Calculated properties

Formula, Symmetry, System, Functional, Electron affinity [eV]
Rb₄SSe(112̄0) surface, R3̄m, 5.5 Å thick layer, HSE, 1.26